Computed values

monoclinic ZrO2 (P21/c, No. 14), tantalum replacing zirconium next to chlorine replacing oxygen (TaZr–ClO), charge +1, spin 1/2, on the O site with 3 Zr at a mean 2.09 Å, about C1 symmetry, nucleus: Ta with 6 O at 2.03 to 2.20 Å and 1 Cl at 2.37 Å, part of the defect and with the most spin
functional: DD-PBE0 on HSE06 geometries
remark: transition-metal guests' couplings missed their lab check; much of the isotropic part may be the PAW potential's error; the PAW potential made test molecules' isotropic parts too large; the orbital term is left out, and may be large; the isotropic part lacks core polarization
isotropic ¹⁸¹Ta hyperfine coupling a: -475 MHz

(111) CdF2, reaction Cd* + 2 F* + Zn(C2H5)2(g) → Cd vacancy + CdF(C2H5)(g) + ZnF(C2H5)(g) at a top Cd atom (originally bonded to 7 F), periodic surface cell, 1.50 nm² in area
functional: r²SCAN+rVV10
remark: this method missed its lab check on which materials etch
overall reaction energy per atom removed: 4.01 eV

interstitial chlorine near the interface between amorphous SiO2 and the underlying amorphous InGaZnO4, 0.1 Å from interface 2 in a-InGaZnO4, bonded to 1 O for q = +1 and to 1 In + 1 Si for q = -1
functional: DFT-r2SCAN
remark: one site in one model; the glass itself may hold the carrier; the same calculation in HSE06 missed its lab check
transition level above valence band of amorphous InGaZnO4 (+1/-1): 0.58 eV

Si_C near the 4H-SiC(1-100)/SiO2 interface, site coordinated to 4 Si in the 4H-SiC layer, at a distance of 2.1 Å from interface 2
functional: HISS
remark: one site in one model; includes a wider rearrangement of the stack; its depth differs with its charge; the same calculation in HSE06 missed its lab check
effective correlation energy U (charge +2): 1.24 eV
effective correlation energy U (charge +1): -0.88 eV

gas-phase protolysis Ir(acac)(CO)2 + CH3SH → Ir(CH3S)(CO)2 + Hacac, Hacac: acetylacetone (enol), acac: acetylacetonate
functional: PW6B95-D3(BJ)//ωB97X-D3(BJ)
remark: the same calculation in ωB97M-V missed its lab check on transition metals' reaction enthalpies
reaction enthalpy at 298 K: 93.8 kJ/mol

a-In-Al-Zn-O (In:Al:Zn = 3:1:2) containing an H_i defect, 154-atom model no. 5, EF = E_CBM, chemical potential from ½H2
functional: HSE06 (relaxed in HSE06)
remark: a learned potential made the glass; the activation energy is too high, to judge by measurements on In-Ga-Zn oxides
lowest formation energy plus long-range migration barrier (charge +1): 0.36 eV

Si0.5Ge0.5(100) surface with OH on the dimer Si and H on the dimer Ge, in a zigzag pattern along each row, gain peak (mostly the Ge-H stretch of GeH bonded to Ge and two Si) in the infrared difference spectrum (after less before, reacting groups only, field normal to the surface, 20 cm-1 line width) of the step O-H* + Hf(NMe2)4 → O-Hf(NMe2)3* + HNMe2, computational cell 1.2 nm² in area
functional: r²SCAN+rVV10
remark: one random arrangement of the alloy; the product may have lower forms
harmonic wavenumber: 2015 cm-1

SiO2/strained-Si0.75Ge0.25(001) (in-plane lattice constant of Si), Si atom (bonded to 3 Si at 2.32 to 2.36 Å and 1 Ge at 2.40 Å; 3.9 Å from the defect's centre; 6.3 Å into the Si0.75Ge0.25 from the interface) at a Ge vacancy (charge 0; 6.3 Å into the Si0.75Ge0.25 from the interface) in a stack
functional: HSE06 ΔSCF
remark: atoms' shifts narrowly missed their lab check; one small model of the interface; the alloy is an ordered stand-in; the frozen core made Si's shifts 12% too large in test molecules
core-level Si 2p binding-energy shift (relative to the mean line inside the Si0.75Ge0.25 without the defect): -0.25 eV

InP (F-43m, No. 216), Si substituting for In at the P core of the full 60° dislocation, Burgers vector 1/2⟨110⟩, line along ⟨110⟩, glide plane (111), core structure: glide set, with a 5/7 ring and a single period, one defect per 16.7 Å of line
functional: DFT-r2SCAN
distance from Si to its nearest atom (at the core, charge +1): 2.24 Å
Löwdin charge of Si (at the core, charge +1): 0.47 e
distance of its best site from the core's centre (charge +1): 3.0 Å
excess Voronoi volume of its best site in the clean core (charge +1): -6.5 %

non-crystalline In–Ga–Zn oxide with [In]:[Ga]:[Zn] = 10:1:1, O atom (bonded to 4 In; 2.69 Å from the defect) at an O vacancy holding one H (charge -1; as H on metal; the missing O was bonded to 4 In; nearest metals In at 2.0 Å, In at 2.4 Å, Zn at 2.6 Å, In at 2.8 Å and In at 2.8 Å)
functional: DFT-r2SCAN
remark: not checked against measurements; a learned potential made the glass; it may ionize in a larger cell; metals trap two of the electrons, and in HSE06 such forms are almost never as stable as charge +1; includes a lasting rearrangement of the glass; without the cell's charged background, about 0.2 eV higher per unit of positive charge; with the core hole its sign may differ
initial-state O 1s binding-energy shift (relative to its element's mean in the defect-free film): 0.29 eV
initial-state O 1s binding-energy shift (relative to the same atom without the defect): 0.19 eV

rutile TiO2 (P42/mnm), Mg on Ti's site, net spin 1 μB at charge -1 and 0 μB at charge -2
functional: HISS
remark: one charge is never the lowest (negative U); depends on the cell's size; such values missed their lab check
effective phonon energy (charge -1, along the -1/-2 configuration coordinate): 36 meV
relaxation energy (charge -2, from the geometry of charge -1): 1.71 eV
Huang Rhys factor (charge -2, from the geometry of charge -1): 39
effective phonon energy (charge -2, along the -1/-2 configuration coordinate): 40 meV
emission width at 0 K (electron capture at charge -1): 0.61 eV

Ni2Si (Pnma), He migration by the interstitial mechanism, at the highest saddle for diffusion along [010], He next to 3 Ni and 1 Si
functional: DFT-r2SCAN
vibrational energy ħω of He in the fixed host (lower of two modes across the path): 66 meV
vibrational energy ħω of He in the fixed host (higher of two modes across the path): 78 meV

Zn/W2N(001) (single adatom, clean surface, tetragonal β-Mo2N structure type)
functional: r²SCAN+rVV10
remark: this method missed its lab check on metal adatoms; the slab's magnetism may be an artefact; the surface is metastable, as it has a lower form
adsorption energy from the free atom (negative if bound): -2.108 eV

amorphous Ga-Zn oxide (Ga:Zn = 1:2), O atom (bonded to 1 Ga and 3 Zn at 1.89 to 2.09 Å) (the 2nd highest in coupling of 3 such), defect-free, quenched sample 5
functional: LAK on r²SCAN geometries
remark: such values missed their lab check; a learned potential made the glass
quadrupole coupling C_Q of ¹⁷O: 2.19 MHz

otherwise H-terminated Si(110), band of the bend of SiH bonded to three Si (4 modes per cell) beside the reacting site before the step AsH3(g) → AsH2* + H* (at two bonded surface atoms (bare Si and bare Si)), computational cell 1.3 nm² in area
functional: rev-vdW-DF2
harmonic wavenumber (intensity-weighted mean): 603 cm-1

ZrO2/SiO2/Si(001), Si atom (bonded to 3 O at 1.62 to 1.66 Å and 1 Si at 2.51 Å; 1.2 Å from the defect's centre; 2.5 Å into the amorphous SiO2 from the Si/SiO2 interface at the channel's upper face) at an O vacancy (charge 0; 2.2 Å into the amorphous SiO2 from the Si/SiO2 interface at the channel's upper face) in a stack
functional: PBEsol ΔSCF on HSE06 geometries
remark: atoms' shifts narrowly missed their lab check; one small model of the interface; the frozen core made Si's shifts 12% too large in test molecules
core-level Si 2p binding-energy shift (relative to the same atom without the defect): -0.67 eV
initial-state part of the Si 2p shift (relative to the same atom without the defect): -0.12 eV
final-state (screening) part of the Si 2p shift (relative to the same atom without the defect): -0.55 eV

atomic H adsorbed on Al/Ni-terminated NiAl(110) precovered with 1.2 iPr-amd per nm², 1.64 nm² cell, iPr-amd: N,N'-diisopropylacetamidinate
functional: r²SCAN+rVV10//rev-vdW-DF2
remark: the same calculation in rev-vdW-DF2 missed its lab check on clean surfaces
formation energy (against H2(g)): -0.52 eV

beta-Si3N4, titanium replacing silicon next to antisite silicon on the nitrogen sublattice (TiSi–SiN), charge +2, spin 3/2, on the N site with 3 Si at a mean 1.74 Å, about Cs symmetry, nucleus: Ti with 5 N at 2.34 to 2.75 Å and 3 Si at 2.56 to 2.66 Å, part of the defect and with the most spin
functional: PBEsol on HSE06 geometries
remark: not checked against measurements; the ground state is unsure
quadrupole coupling eQVzz/h of ⁴⁷Ti: -22.8 MHz

gas-phase ligand exchange Pt(CH3)3Cp + AlCl3 → Pt(CH3)2CpCl + Al(CH3)Cl2
functional: transition-state theory with Eckart tunneling on r²SCAN-D4//ωB97X-D3(BJ)
remark: not checked against measurements; a lower saddle may exist
log10 of the rate constant in cm³ molecule⁻¹ s⁻¹ (100 °C, high-pressure limit): -25.9
log10 of the rate constant in cm³ molecule⁻¹ s⁻¹ (200 °C, high-pressure limit): -23.8
log10 of the rate constant in cm³ molecule⁻¹ s⁻¹ (300 °C, high-pressure limit): -22.3
log10 of the rate constant in cm³ molecule⁻¹ s⁻¹ (400 °C, high-pressure limit): -21.3

θ-Al2O3 (C2/m), Mg on Al's site next to a vacancy of O, charge 0, spin 1/2, on the O site with 3 Al at a mean 1.83 Å and the Al site with 6 O at a mean 1.93 Å, about C1 symmetry, nucleus: Al with 3 O at 1.74 to 1.78 Å, with the most spin
functional: DFT-HSE06
remark: this charge is never the stable one; the isotropic part lacks core polarization
isotropic ²⁷Al hyperfine coupling a: 529 MHz
axial ²⁷Al hyperfine coupling b (A∥ = a + 2b): 31.0 MHz

Si–N bond cleavage in the silicon nitride cluster model Si(OH)2F-NHSiH3 by HF with HCl in aqueous solution, 3 extra explicit H2O, [preassociated etchant] = 1 M, associative mechanism
functional: PBE0-D3(BJ)/SMD//B3LYP-D4
remark: this method missed its lab check; the change with temperature is unreliable; ωB97M-V's Si-N barriers are far below those from measured etch rates
log10 of the Eyring rate per bond in s⁻¹ (80 °C, 1 mol/L of preassociated etchant): 6.4

C-for-O substitution with H introduced near the bixbyite In2O3(001)/amorphous Al2O3 heterointerface, in bixbyite In2O3, 6.2 Å from interface 1
functional: HISS
remark: one site in one model; includes a wider rearrangement of the stack; not checked against measurements
binding energy (positive if bound) relative to a free H atom (charge +3 before and after): 3.39 eV
binding energy (positive if bound) relative to a free H atom (charge +2 before and after): 2.70 eV
binding energy (positive if bound) relative to a free H atom (Fermi level at the CBM of bixbyite In2O3): 4.51 eV

non-crystalline In–Ga–Zn oxide with [In]:[Ga]:[Zn] = 5:1:3, O atom (bonded to 1 In, 1 Ga and 2 Zn; 3.16 Å from the defect) at an O vacancy holding one H (charge -1; as H on metal; the missing O was bonded to 2 In and 2 Zn; nearest metals Zn at 1.7 Å, Zn at 2.0 Å, In at 2.3 Å, In at 2.4 Å and Ga at 3.5 Å)
functional: HSE06 on r²SCAN geometries
remark: such values missed their lab check; a learned potential made the glass; it may ionize in a larger cell; metals trap two of the electrons, and in HSE06 such forms are almost never as stable as charge +1
quadrupole coupling C_Q of ¹⁷O: -3.67 MHz

non-crystalline In–Ga–Zn oxide with [In]:[Ga]:[Zn] = 2:1:1, metal atom (of those within 4 Å) whose 1s level changes most at an O vacancy (charge +2)
functional: DFT-r2SCAN
remark: such values missed their lab check, which had only other elements; a learned potential made the glass; some sites include a lasting rearrangement of the glass
size of the quadrupole coupling C_Q of ¹¹⁵In (mean over 17 sites where that is In): 284 MHz
size of the quadrupole coupling C_Q of ¹¹⁵In (lowest of 17 sites where that is In): 162 MHz
size of the quadrupole coupling C_Q of ¹¹⁵In (highest of 17 sites where that is In): 467 MHz
scatter (1σ) of the size of the quadrupole coupling C_Q of ¹¹⁵In (over 17 sites where that is In): 98 MHz
size of the quadrupole coupling C_Q of ¹¹⁵In (mean over the 9 sites where it's bonded to 5 O): 265 MHz